{"compound": "double perovskite strontium zinc tungstate", "space_group": "P21/c, monoclinic", "system": "(10-2) surface plane", "method": "r2SCAN", "surface energy [J/m²]": 1.1}
{"compound": "Cu2ZnSiSe2S2", "space_group": "P1", "system": "temperature: 600, bands: hse06, carriers: holes, doping: 19", "method": "strained cells' stresses (r2SCAN)", "longitudinal modulus, as AMSET was given it [GPa]": 125}
{"compound": "BaPdGa", "space_group": "Pnma", "method": "r2SCAN", "density [g/cm³]": 6.65, "energy above competing phases [meV/atom]": 92, "cohesive energy [eV/atom]": 3.61, "states at Fermi level [per eV per atom]": 0.64}
{"compound": "As2TeSe2", "space_group": "C2/m, monoclinic", "method": "r2SCAN", "volume [Å³ per atom]": 28}
{"compound": "Cs2ZrSe3", "space_group": "Cmcm, orthorhombic", "method": "r2SCAN", "electronic permittivity by r2SCAN": 4.47}
{"compound": "MgNiTe2", "space_group": "P-3m1, trigonal", "method": "r2SCAN", "density [g/cm³]": 6.08, "energy above competing phases [meV/atom]": 157, "cohesive energy [eV/atom]": 3.20}
{"compound": "wurtzite CdS", "space_group": "P63mc", "system": "temperature: 600, bands: hse06, carriers: electrons, doping: 19", "method": "strained cells' stresses (r2SCAN+rVV10)", "longitudinal modulus, as AMSET was given it [GPa]": 84}
{"compound": "Sc3GeSe2", "space_group": "Immm, orthorhombic", "method": "r2SCAN", "volume [Å³ per atom]": 21}
{"compound": "chalcopyrite copper gallium ditelluride", "space_group": "I-42d, tetragonal", "method": "harmonic phonons in HSE06 (as a correction to r2SCAN's)", "mean phonon frequency by HSE06 [cm⁻¹]": 130, "zero-point energy by HSE06 [meV per atom]": 24.2, "lowest phonon among the waves that double the cell (negative if imaginary) by HSE06 [cm⁻¹]": 44, "top of the phonon spectrum by HSE06 [cm⁻¹]": 221, "root-mean-square displacement of Te along one axis at 0 K by HSE06 [Å]": 0.0386, "mean force constant of Te by HSE06 [N/m]": 128}
{"compound": "BaZnSb2", "space_group": "Pnma, orthorhombic", "system": "(401) surface plane", "method": "r2SCAN", "surface energy [J/m²]": 0.4}
{"compound": "Li2MgGeTe4", "space_group": "I-4, tetragonal", "method": "AMSET without the carriers' screening of phonons (r2SCAN's bands fitted to HSE06's, with spin-orbit coupling)", "mobility of holes at 600 K by AMSET [cm²/(V s)]": 16, "peak power factor with holes at 600 K by AMSET [μW/(cm K²)]": 9.6, "Seebeck coefficient with 10¹⁹ holes per cm³ at 600 K by AMSET [μV/K]": 394, "peak figure of merit with holes at 600 K for an assumed lattice": 0.41, "mobility of holes at 600 K by AMSET along the second-best axis [cm²/(V s)]": 15, "rate at which polar phonons scatter holes in the pure crystal at 600 K [per ps]": 124.3}
{"compound": "yttrium orthoscandate", "space_group": "P63cm, hexagonal", "method": "r2SCAN with the gap of HSE06, with independent particles", "highest principal long-wave refractive index": 1.94, "energy of the single oscillator that stands for its dispersion [eV]": 10.0}